DFT results

1. outward N diffusion at Mo(110), adsorbate density 5.3 N nm⁻² (3/cell), subsurface-to-surface path of the weakest-bound atom between its lowest-energy sites, initial depth up to 2.15 Å, remaining adsorbates on the surface: rev-vdW-DF2 (remark: not checked against measurements) overall barrier (without zero-point energy) 0.79 eV, zero-point correction to the barrier -0.04 eV, rate prefactor (300 °C) 9.1e+12 s⁻¹
2. CH3CHNHCH3(a) → CH3CNHCH3(a) + H(a) on the Ru(0001) facet: rev-vdW-DF2 (remark: not checked against measurements) reaction energy (each species adsorbed separately) -0.29 eV
3. isolated Al adatom on the clean p(2×2) buckled-dimer Si(100) surface, unreacted adsorbed state: r²SCAN+rVV10 (remark: this method missed its lab check) binding energy against the free atom (positive if bound) 3.28 eV
4. Me-amd adsorbed on Ni-terminated δ-Ni2Si(100) (axes b < a < c), Me-amd: N,N'-dimethylacetamidinate: rev-vdW-DF2 net Bader charge on the adsorbate -0.64 e, work function change on adsorption (one adsorbate per 1.05 nm²) -1.21 eV, highest harmonic wavenumber of the adsorbate 3071 cm-1
5. cleavage of the Ti–O bond by HCl in water for the TiF3-OTi(OH)3 cluster model of TiO2, 3 more waters included explicitly, 1 mol dm⁻³ etchant with its components already associated, metal first takes up the new ligand: r²SCAN-D4/SMD//B3LYP-D4 (remark: this method missed its lab check; includes the metal's uptake of water; the metal may hold too few waters; forms with a further bridge, which can be much lower, were left out) Gibbs energy of the product complex relative to the separated reactants (25 °C) -13.3 kJ/mol
6. amorphous SiO2 with 4.1 OH per nm², H2O adsorbed on a full inhibitor layer of trimethoxy(propyl)silane (bound by Si(nPr)(OMe)3 + H* → SiC5H13O2* + CH4O; 2.8 per nm²), 1.45 nm² cell: r²SCAN+rVV10 (remark: one patch of a glass that a learned potential made; the slab has a lower form) change in the cell's dipole moment on adsorption (positive if its positive end points outward) -0.06 e Å, zero-point correction to the adsorption energy 0.10 eV, harmonic entropy of adsorption (250 °C, 1 bar) -141 J/(mol K)
7. surface reaction CCCC_ads → CCC_ads + C_ads at the Al/Ir-terminated (110) surface of IrAl: harmonic transition-state theory on rev-vdW-DF2 (remark: this method missed its lab check on barriers) log10 of the forward rate constant in s⁻¹ (200 °C) -12.0, log10 of the forward rate constant in s⁻¹ (300 °C) -7.6, log10 of the forward rate constant in s⁻¹ (400 °C) -4.5, log10 of the backward rate constant in s⁻¹ (300 °C, per site at unit coverages) -0.1
8. Ni in place of one Co atom 3.8 Å below the Si-terminated CoSi2(111) surface: BEEF-vdW on rescaled rev-vdW-DF2 geometries (remark: the same calculation in rev-vdW-DF2 missed its lab check on pure metals; the thin clean slab is slightly more stable with its upper planes slid) substitution energy (Ni taken from ferromagnetic solid Ni, Co returned to ferromagnetic solid Co) 0.03 eV
9. SnF4(001), reaction Sn* + 4 F* + 2 SiCl4(g) → Sn vacancy + SnF2Cl2(g) + 2 SiFCl3(g) at a top Sn atom (originally bonded to 6 F), cell area 1.65 nm²: r²SCAN+rVV10 (remark: this method missed its lab check on which materials etch) overall reaction energy per atom removed 2.68 eV
10. SiH3I adspecies on the Si termination of NiSi2(111): rev-vdW-DF2 zero-point energy change on adsorption 0.02 eV, net Bader charge on the adsorbate 0.00 e, work function change on adsorption (one adsorbate per 1.15 nm²) -0.17 eV, highest harmonic wavenumber of the adsorbate 2186 cm-1
11. orthorhombic Si2N2O (space group Cmc2_1), N_O–F_O pair, charge state 0, Cs symmetry: RPBE at r²SCAN's lattice mean distance from N to 2 Si neighbours (for the defect's N) 1.629 Å, mean distance from F to 2 Si neighbours (for the defect's F) 1.803 Å
12. amorphous InGaZnO4 cooled from the melt at 270 K/ps, Zn atom (neighbours O at 1.93, 1.95, 1.99 and 2.12 Å; nearest metal Ga at 3.22 Å), undefected host, quenched structure no. 7: HSE06 ΔSCF on r²SCAN geometries (remark: not checked against measurements; a learned potential made the glass) core-level Zn 2p binding-energy shift (relative to its element's mean in the defect-free film) -0.32 eV
13. amorphous In-Ga-Zn oxide (In:Ga:Zn = 2:1:1), O atom (bonded to 2 In and 1 Ga; 2.56 Å from the defect) at interstitial H (charge +1; as a hydroxyl; nearest metals In at 2.7 Å, In at 2.7 Å, In at 2.8 Å, In at 3.2 Å and Ga at 3.4 Å): HSE06 on r²SCAN geometries (remark: such values missed their lab check; a learned potential made the glass) quadrupole coupling C_Q of ¹⁷O 5.34 MHz
14. amorphous In-Ga mixed oxide with a molar In-to-Ga ratio of 1:1, H atom (of a hydroxyl; nearest O at 0.982 and 1.73 Å; its O has Ga at 2.04 Å (which has 5 O), In at 2.09 Å (6 O)) at interstitial H (charge +1; as a hydroxyl; nearest metals In at 2.7 Å, Ga at 2.7 Å, In at 2.7 Å, Ga at 2.8 Å and In at 2.9 Å): r2SCAN (remark: such values missed their lab check, which had only other elements; a learned potential made the glass; includes a lasting rearrangement of the glass) quadrupole coupling C_Q of ²H 0.234 MHz, field-gradient asymmetry η 0.06
15. Si–O bond cleavage by aqueous HF2⁻ in the low-k organosilicate cluster model Si(CH3)(OH)2-OSiH3, extra explicit waters: 3, etchant: 1 M, mechanism: associative: LC-ωPBE-D3(BJ)/SMD//B3LYP-D4 (remark: this method missed its lab check) Gibbs energy of the reactant complex relative to the separated reactants (25 °C) 17.0 kJ/mol, Gibbs energy of the first transition state relative to the separated reactants (Si-F forms and H transfer, 25 °C) 65.1 kJ/mol, Gibbs energy of the intermediate relative to the separated reactants (adduct, 25 °C) 52.0 kJ/mol, Gibbs energy of the second transition state relative to the separated reactants (Si-O breaks and H transfer, 25 °C) 59.3 kJ/mol, Gibbs energy of the product complex relative to the separated reactants (25 °C) 15.5 kJ/mol
16. a-InGaZnO (In:Ga:Zn = 1:1:4), O atom (bonded to 1 Ga and 2 Zn; 3.63 Å from the defect) at an O vacancy (charge +2; the missing O was bonded to 1 In and 3 Zn; nearest metals In at 2.0 Å, Zn at 2.4 Å, Zn at 2.4 Å, Zn at 2.5 Å and Zn at 3.1 Å): HSE06 on r²SCAN geometries (remark: such values missed their lab check; a learned potential made the glass) quadrupole coupling C_Q of ¹⁷O 4.94 MHz
17. GaAs (space group F-43m), ordered alloy formed by replacing 1 out of every 8 As atoms with P, charge-neutral Ga8As7P cell with F-43m symmetry, under [111] uniaxial tensile stress, remaining stresses zero: PBEsol true tensile stress (at 15% tensile strain) 13.1 GPa, true tensile stress (at 15.9% tensile strain) 13.1 GPa, true tensile stress (at 17.5% tensile strain) 13.0 GPa, true tensile stress (at 20% tensile strain) 11.9 GPa
18. Sr + Re system (two neutral atoms in free space), lowest electronic state found, interaction energy divided by the bare nuclear Coulomb repulsion: scalar-relativistic r²SCAN (remark: not checked against measurements) screening function (0.8 Å apart) 0.0116, screening function (0.9 Å apart) 0.00803, screening function (1 Å apart) 0.00555
19. gaseous SiPhF3, name: trifluoro(phenyl)silane: ωB97X-D3(BJ) Si-C distance (center to ligand) 1.830 Å, Si-F distance (center to ligand) 1.584 Å, smallest C-Si-F angle 111 degrees, largest C-Si-F angle 113 degrees, smallest F-Si-F angle 106 degrees, largest F-Si-F angle 108 degrees
20. monoclinic YAl3N4 (space group Cm), point defect B_Al, atomically ordered alloy, substitution at the 2a Wyckoff site, 4 neighbouring N atoms, average site–N distance 1.92 Å: HSE06 (remark: a charge may not be stable; the carriers may be the host's own; the host's gap may be too narrow) transition level above valence band (+4/+3) 0.08 eV, transition level below conduction band (+4/+3) 3.66 eV
21. gas-phase dissociation TaMe2 → TaMe + CH3: ωB97M-V//ωB97X-D3(BJ) (remark: not checked against measurements) bond dissociation energy at 0 K 3.05 eV
22. heavily doped InP (F-43m) with 1.56% substitution of In by Cd ([Cd] = 3.1×10²⁰ cm⁻³), periodic dopant array, charge state q = 0, cell fixed to the undoped r2SCAN+rVV10 lattice, no SOC: LAK on r²SCAN geometries (remark: not checked against measurements) Fermi level below the valence band edge (undoped host with as many holes in jellium) 0.105 eV
23. one Na atom on unsupported monolayer h-BN with one missing B atom: HSE06+rVV10 on r²SCAN+rVV10 geometries (remark: the same calculation in r2SCAN+rVV10 missed its lab check) binding energy (at its deepest site, against the free atom, positive if bound) 4.09 eV, energy relative to the free atom (at the transition state for passing through) -0.77 eV, energy relative to an adatom on the pristine sheet (at its deepest site) -3.95 eV, energy relative to an adatom on the pristine sheet (at the transition state for passing through) -0.64 eV
24. the gas-phase ion-pair formation e⁻ + InMe(NEt2) → In(NEt2)⁺ + CH3⁻ + e⁻: PBE0-D3(BJ)//ωB97X-D3(BJ) (remark: not checked against measurements) thermochemical threshold energy at 0 K 7.46 eV